First-principles data

We ran BLYP on the (010) surface of ZrVS4 [No. 7] (d_slab = 6.0 Å) (remark: doubtful: it includes the strain energy of another functional's geometry) and found that its surface energy γ is -0.05 J/m2.
When the (10-11) surface of Pt3Zn2 [R-3m] (9.7 Å film) is calculated with DFT-LDA (remark: doubtful: it includes the strain energy of another functional's geometry), the surface energy γ is 2.36 J/m2.
We ran HISS+SOC on the (110) surface of MgY2Au [No. 123] (d_slab = 7.8 Å) (remark: doubtful: it includes the strain energy of another functional's geometry) and found that its surface energy γ is 1.11 J/m2.
We ran vdW-DF3-opt2 on the (311) surface of fluorite CaF2 (d_slab = 6.5 Å) (remark: doubtful: it includes the strain energy of another functional's geometry) and found that its surface energy γ is 1.02 J/m2. When CaF2 (fluorite, Fm-3m) is measured, the surface energy is 0.45 J/m² (controlled cleavage).